Relaxed structures from a DFT study of these cases:
- bulk wurtzite Al0.67Sc0.33N; ordered alloy with zigzag chains of the rarer cation, stress-free
- bulk bcc Mo; stress-free
- a shorted capacitor of wurtzite Al0.67Sc0.33N (0001) between Mo(110) electrodes; 8 cation planes thick, ordered alloy with zigzag chains of the rarer cation, bcc Mo strained to fit the film, abrupt single-domain model

They can include metastable forms, forms that only their symmetry keeps from distorting, and reference structures, such as a clean host or a free molecule. Many lattices were held, and may come from another functional. Learned potentials proposed many of the starting structures, and made any amorphous part.

A periodic stack of film and electrode (60 Al, 48 Mo, 72 N and 24 Sc atoms), relaxed in r2SCAN+rVV10 with its third lattice vector free:
204
Lattice="5.6364 0 0 -2.8182 14.7152 0 3.1589 -6.6531 31.5476" pbc="T T T"
Al 0.016 6.541 0.006
N 2.942 1.814 1.799
N 0.087 3.103 1.821
N 3.069 11.647 1.811
N 0.222 12.862 1.789
N 0.136 6.639 1.873
N 2.946 7.964 1.855
N 5.522 0.021 2.042
N -0.064 9.776 2.046
N 2.669 4.871 2.066
Sc 2.003 -0.041 2.259
Sc 2.047 9.811 2.288
Sc 4.757 4.895 2.376
Al -0.898 8.101 2.444
Al 1.969 13.03 2.445
Al 4.698 1.677 2.473
Al 1.867 3.202 2.467
Al 1.897 6.557 2.491
Al -0.828 11.466 2.462
N 4.634 1.777 4.334
N 1.804 3.083 4.333
N -0.973 8.005 4.324
N -0.941 11.576 4.326
N 1.87 12.915 4.315
N 2.093 -0.029 4.447
N 1.837 6.665 4.36
N 4.873 4.886 4.526
N 2.11 9.801 4.468
Sc 5.646 -0.007 4.807
Sc 0.022 9.782 4.808
Al 2.86 1.645 4.931
Sc 2.782 4.872 4.858
Al 0.053 6.565 4.944
Al 2.889 8.119 4.927
Al 2.91 11.47 4.923
Al 0.088 13.027 4.922
Al 0.037 3.209 4.955
N 2.944 1.752 6.811
N 0.126 3.108 6.827
N 0.131 6.667 6.821
N 2.955 8.02 6.81
N 2.969 11.576 6.803
N 0.149 12.927 6.803
N 5.552 -0.013 6.97
N 2.715 4.883 7.005
N -0.08 9.793 6.974
Sc 4.802 4.891 7.345
Sc 1.999 9.8 7.337
Sc 1.989 -0.025 7.354
Al 4.73 1.652 7.413
Al 1.91 3.202 7.422
Al 1.914 6.572 7.414
Al -0.899 8.122 7.41
Al -0.886 11.471 7.401
Al 1.93 13.026 7.405
N 4.669 -1.788 9.288
N 4.662 1.753 9.294
N 1.844 3.106 9.298
N 1.842 6.671 9.293
N -0.975 8.021 9.291
N -0.967 11.571 9.284
N 2.069 -0.018 9.509
N 4.888 4.888 9.504
N 2.072 9.798 9.494
Sc 2.796 4.891 9.836
Sc -0.016 9.794 9.839
Al 2.889 -1.704 9.901
Sc 5.619 -0.017 9.857
Al 2.886 1.668 9.908
Al 0.066 3.2 9.902
Al 0.065 6.577 9.902
Al 2.884 8.112 9.9
Al 2.89 11.48 9.895
N 2.966 -1.806 11.777
N 2.972 1.771 11.783
N 0.154 3.098 11.776
N 0.146 6.679 11.777
N 2.961 8.008 11.775
N 2.966 11.58 11.768
N 5.549 -0.018 12.029
N 2.725 4.892 12.003
N -0.096 9.792 12.01
Sc 2.026 -0.015 12.306
Sc 4.836 4.887 12.291
Sc 2.014 9.793 12.299
Al 4.735 -1.72 12.402
Al 4.739 1.684 12.411
Al 1.921 3.199 12.406
Al 1.914 6.584 12.406
Al 4.727 8.097 12.405
Al -0.907 11.485 12.401
N 4.644 -1.835 14.274
N 4.662 1.795 14.286
N 1.848 3.09 14.283
N 1.833 6.693 14.284
N 4.641 7.983 14.283
N -1 11.594 14.278
N 4.931 4.882 14.428
N 2.093 9.791 14.441
N 2.11 -0.014 14.463
Sc 5.627 -0.025 14.69
Sc 2.832 4.895 14.725
Sc -0.012 9.787 14.713
Al 2.879 -1.704 14.891
Al 2.895 1.666 14.906
Al 5.718 3.222 14.908
Al 0.061 6.554 14.896
Al 2.873 8.124 14.911
Al 2.87 11.458 14.906
N 5.741 -3.152 16.812
N 2.935 -1.813 16.783
N 5.539 -0.033 16.773
N 2.973 1.759 16.811
N 5.801 3.112 16.811
N 2.742 4.903 16.817
N 0.119 6.655 16.789
N 2.922 8.032 16.817
N -0.138 9.782 16.801
Al 1.918 -3.293 17.345
Sc 1.935 -0.031 17.269
Al 4.786 1.606 17.342
Al 1.925 6.523 17.349
Al 4.736 -1.646 17.357
Al 1.976 3.265 17.375
Sc 4.776 4.887 17.401
Al 4.729 8.135 17.352
Sc 1.891 9.806 17.382
Al 6.278 -3.721 20.045
Al 3.299 3.68 20.032
Al 3.435 -3.683 20.063
Al 4.251 -1.192 20.061
Al 7.021 -1.202 20.07
Al 2.309 1.225 20.107
Al 5.154 1.272 20.064
Al 0.56 3.702 20.078
Al 1.386 6.177 20.075
Al 4.158 6.187 20.099
Al -0.441 8.585 20.079
Al 2.37 8.618 20.152
Mo 4.972 -2.66 22.248
Mo 2.137 -2.619 22.263
Mo 3.056 -0.197 22.281
Mo 5.849 -0.178 22.253
Mo 1.137 2.278 22.275
Mo 3.952 2.281 22.262
Mo 2.092 4.732 22.251
Mo 4.896 4.727 22.286
Mo 0.209 7.166 22.287
Mo 3.024 7.194 22.306
Mo 1.144 9.632 22.335
Mo 4.01 9.634 22.31
Mo 3.076 -3.871 24.514
Mo 5.883 -3.855 24.496
Mo 4.012 -1.414 24.502
Mo 6.843 -1.418 24.488
Mo 2.1 1.028 24.466
Mo 4.918 1.017 24.479
Mo 3.026 3.483 24.462
Mo 5.839 3.481 24.46
Mo 1.127 5.946 24.48
Mo 3.963 5.928 24.493
Mo 2.119 8.398 24.494
Mo 4.918 8.398 24.526
Mo 6.759 2.266 26.64
Mo 2.023 4.732 26.643
Mo 6.823 -5.093 26.736
Mo 2.183 -2.658 26.75
Mo 3.108 -0.181 26.735
Mo 5.936 -0.197 26.7
Mo 3.948 2.254 26.664
Mo 4.855 4.702 26.75
Mo 2.989 7.143 26.715
Mo 5.83 7.162 26.691
Mo 4.035 -5.097 26.758
Mo 4.994 -2.623 26.761
Mo 5.057 0.965 28.846
Mo 2.665 3.69 28.773
Mo 4.852 8.48 28.814
Mo 3.272 -3.981 28.939
Mo 7.083 -1.472 28.875
Mo 3.945 5.925 28.899
Mo 5.941 -3.841 28.983
Mo 4.001 -1.362 28.964
Mo 2.12 1.222 28.98
Mo 0.935 5.916 29.037
Mo 2.077 8.18 28.968
Mo 5.48 3.252 29.063
N 7.615 -4.787 30.64
N 2.293 4.98 30.624
N 4.753 -3.646 30.794
N 4.922 -0.008 30.828
N 5.104 6.267 30.799
N 2.194 1.338 31.037
N 2.302 -1.724 31.145
N 5.337 3.171 31.281
N 2.379 8.024 31.302
Sc 8.764 -6.586 31.407
Sc 5.844 -1.811 31.435
Sc 3.227 3.11 31.397
Al 5.913 -5.006 31.493
Al 3.04 -3.401 31.528
Al 6.042 1.43 31.52
Al 6.138 4.832 31.516
Al 3.283 6.4 31.484

A periodic stack of film and electrode (60 Al, 48 Mo, 72 N and 24 Sc atoms), relaxed in r2SCAN+rVV10 with its third lattice vector free:
204
Lattice="5.6364 0 0 -2.8182 14.7152 0 -0.028 -7.4765 31.4209" pbc="T T T"
Al 0.21 12.997 0.02
N 3.034 1.799 1.831
N 0.188 3.102 1.796
N 0.093 6.663 1.798
N 2.903 8.046 1.793
N 3.012 11.552 1.841
N 2.725 4.926 1.912
N 0.215 12.892 1.876
N -0.006 -0.014 1.951
N -0.095 9.767 1.959
Sc 2.069 -0.007 2.334
Sc -0.839 4.863 2.323
Al 4.814 1.65 2.426
Al 1.965 3.238 2.402
Al 1.891 6.573 2.402
Al -0.937 8.113 2.416
Sc 1.974 9.818 2.384
Al -0.851 11.453 2.445
Al 2.006 13.034 2.434
N 4.722 1.759 4.299
N 1.892 3.127 4.286
N 1.842 6.677 4.281
N -0.983 8.008 4.291
N -0.925 11.558 4.322
N 1.91 12.931 4.312
N 2.134 -0.012 4.487
N -0.728 4.883 4.473
N 2.084 9.802 4.515
Sc 2.824 4.908 4.848
Sc 0.05 -0.01 4.854
Al 2.937 1.676 4.904
Al 0.109 3.213 4.907
Al 0.069 6.568 4.904
Al 2.885 8.111 4.92
Sc -0.003 9.773 4.877
Al 2.925 11.478 4.931
Al 0.121 13.018 4.912
N 3.006 1.778 6.785
N 0.185 3.112 6.783
N 0.163 6.676 6.782
N 2.982 8.012 6.795
N 2.998 11.576 6.804
N 0.185 12.918 6.793
N -0.043 -0.011 6.998
N 2.755 4.9 6.983
N -0.066 9.789 7.007
Sc 2.051 -0.008 7.332
Sc -0.787 4.888 7.324
Sc 2.029 9.797 7.339
Al 4.779 -1.694 7.415
Al 4.782 1.674 7.412
Al 1.958 3.212 7.409
Al 1.939 6.575 7.416
Al -0.878 8.107 7.425
Al -0.862 11.482 7.418
N 4.696 -1.795 9.288
N 4.702 1.776 9.288
N 1.882 3.113 9.282
N 1.869 6.674 9.288
N -0.948 8.008 9.299
N -0.941 11.579 9.291
N 2.119 -0.009 9.479
N -0.703 4.892 9.455
N 2.105 9.794 9.485
Sc 0.025 -0.011 9.817
Sc 2.847 4.895 9.818
Sc 0.013 9.794 9.834
Al 2.92 -1.696 9.904
Al 2.924 1.677 9.904
Al 0.106 3.221 9.904
Al 0.096 6.563 9.912
Al 2.91 8.109 9.914
Al 2.916 11.479 9.904
N 2.989 -1.799 11.776
N 2.999 1.783 11.778
N 0.184 3.128 11.78
N 0.175 6.659 11.788
N 2.988 8.006 11.789
N -2.649 11.579 11.776
N -0.058 -0.015 11.968
N 2.773 4.896 11.952
N -0.068 9.796 11.989
Sc 2.042 -0.007 12.299
Sc 2.034 9.796 12.315
Al 4.764 -1.7 12.395
Al -0.856 1.679 12.385
Al 1.963 3.229 12.401
Sc -0.793 4.891 12.36
Al 1.955 6.558 12.409
Al -0.868 8.101 12.4
Al -0.879 11.488 12.404
N 1.845 -3.115 14.282
N 4.675 -1.807 14.269
N -0.922 1.781 14.252
N 1.893 3.137 14.279
N 1.884 6.648 14.288
N -0.939 7.994 14.272
N 2.129 -0.003 14.436
N -0.713 4.897 14.521
N 2.114 9.788 14.455
Sc 0.03 -0.018 14.758
Sc 0.005 9.802 14.759
Al 0.07 -3.238 14.911
Al 2.905 -1.688 14.892
Al 2.939 1.677 14.865
Al 0.111 3.205 14.907
Sc 2.844 4.892 14.905
Al 0.111 6.58 14.924
Al 2.921 8.108 14.886
N 3.042 1.773 16.729
N 0.108 -3.129 16.807
N 2.966 -1.796 16.787
N 0.209 3.082 16.775
N 0.217 6.706 16.812
N 3.002 8.001 16.754
N -0.034 -0.026 16.864
N -0.13 9.808 16.851
N 2.777 4.884 17.091
Sc 2.044 0.017 17.305
Sc 1.961 9.769 17.34
Al 1.9 -3.258 17.366
Al 4.746 -1.629 17.416
Al -0.818 1.611 17.402
Al 1.988 3.171 17.429
Sc -0.722 4.88 17.377
Al -0.864 8.149 17.39
Al 1.997 6.589 17.458
Mo 2.652 4.85 19.694
Mo -0.963 9.796 19.831
Mo -0.041 -2.573 19.924
Mo 2.791 -2.4 19.914
Mo 0.755 7.297 19.937
Mo -2.041 7.404 19.928
Mo 0.75 0.039 19.957
Mo 3.664 0.048 20.04
Mo -1.113 2.485 20.064
Mo 1.715 2.456 20.068
Mo -0.179 4.859 20.133
Mo 1.784 9.74 20.111
Mo 0.86 -3.697 22.118
Mo 3.634 -3.681 22.111
Mo 1.764 -1.239 22.107
Mo 4.61 -1.237 22.14
Mo -1.134 6.079 22.138
Mo 1.754 6.101 22.141
Mo -0.146 8.545 22.117
Mo 2.711 8.543 22.124
Mo -0.108 1.214 22.211
Mo 2.69 1.195 22.202
Mo 0.817 3.662 22.221
Mo 3.587 3.658 22.238
Mo 1.771 -4.922 24.345
Mo 4.562 -4.918 24.339
Mo -0.114 -2.483 24.341
Mo 2.721 -2.48 24.34
Mo 0.787 7.34 24.344
Mo 0.834 -0.01 24.375
Mo 3.666 -0.016 24.384
Mo -0.168 4.864 24.433
Mo 2.642 4.88 24.433
Mo -1.993 7.331 24.364
Mo -1.084 2.431 24.466
Mo 1.753 2.44 24.474
Mo 5.521 -6.083 26.405
Mo 1.8 -1.26 26.398
Mo 3.664 -3.763 26.547
Mo -1.093 6.112 26.534
Mo 1.663 6.187 26.538
Mo 0.816 -3.682 26.644
Mo 4.637 -1.308 26.597
Mo -0.018 1.105 26.579
Mo 2.676 -6.154 26.678
Mo 0.767 3.676 26.732
Mo 2.77 1.155 26.758
Mo 3.505 3.696 26.772
Al 2.627 -2.426 28.402
Al -2.407 7.291 28.401
Al -0.883 2.286 28.511
Al 4.491 -5.302 28.72
Al 1.174 -0.227 28.738
Al 1.688 -4.857 28.832
Al -0.478 -2.659 28.899
Al 3.985 -0.111 28.858
Al 1.907 2.412 28.891
Al -0.874 4.721 28.9
Al 1.931 5.109 28.887
Al 0.047 7.186 29.013
N 4.664 -5.632 30.627
N 1.6 -0.61 30.607
N 1.845 -4.459 30.699
N -1.212 0.408 30.665
N -0.926 4.16 30.763
N 1.926 5.396 30.771
N -0.674 -2.624 30.868
N 2.048 2.391 30.856
N -0.481 7.209 30.962
Sc 2.766 -2.536 31.108
Sc -2.705 7.248 31.129
Sc -0.06 2.258 31.211
Al 0.091 -4.274 31.35
Al 2.723 0.689 31.344
Al 2.966 -5.791 31.39
Al -0.065 -0.913 31.353
Al 2.938 3.986 31.396
